Calculated properties

When the neutral complex [VO(C4H4O6)(OH)(H2O)2] in water (octahedral, singlet, ligand bound by 1 alcohol O and 1 carboxyl O, protonated at alcohol O and carboxyl O; ligand, in any protonation state: L-tartrate) is calculated with B3LYP-D4/C-PCM with 12 explicit outer waters, the average vanadium–alcohol O bond length is 1.830 Å, the mean length of the V–O bonds to the ligand's carboxyl donors is 2.025 Å, the mean V=O distance is 1.581 Å, the mean V–O(hydroxido) bond length is 1.760 Å, the mean bond length ⟨V–Ow⟩ is 2.301 Å and the number of hydrogen bonds accepted from the solute by outer-shell water molecules is 5.